DFT results

[RPBE] GeSiN2O [No. 4], (001)-oriented surface, 9.7-Å-thick slab: ionization energy = 6.32 eV